Cr3Mn3Ir2 (P-6m2, No. 187)
functional: SevenNet-l3i5 (machine-learned potential)
energy of formation: -0.2 eV per atom

ScIn3O6 (R32, No. 155), R32 configuration, 50% heteroatomic pairs
functional: TPSS
remark: doubtful: it includes the strain energy of another functional's geometry
energy of formation: -2.1 eV per atom

NaBa4Sb3O (I4/mcm, No. 140)
functional: DFT (r2SCAN)
remark: doubtful: it includes the strain energy of another functional's geometry
energy of formation: -1.5 eV per atom

SmNiSi3 (Cmmm, No. 65)
functional: DFT-PBE
energy of formation: -0.7 eV per atom

SiSn (Pm-3m)
functional: TPSS
remark: doubtful: it includes the strain energy of another functional's geometry
energy of formation: 0.4 eV per atom

Sr2ZnWS6 (Fm-3m, No. 225)
functional: PET-OMat-S (machine-learned potential)
energy of formation: -0.9 eV per atom

Al4P3As (Amm2, No. 38)
functional: r²SCAN+rVV10
energy of formation: -0.7 eV per atom

Ti4AlN3 (P63/mmc)
functional: DFT-PBEsol
energy of formation: -1.7 eV per atom